Computed values

pseudomorphic Si0.5Ge0.5/Si(001), Ge atom (bonded to 2 Si at 2.42 to 2.47 Å and 1 Ge at 2.45 Å; 2.1 Å from the defect's centre; 6.4 Å into the Si0.5Ge0.5 from the interface) at a Ge vacancy (charge -1; spin moment 1 μB; 7.8 Å into the Si0.5Ge0.5 from the interface) in a stack by hybrid DFT (HSE06) (remark: one small model of the interface) => ground-state intrinsic atomic orbital (IAO) charge on the germanium atom -0.17 e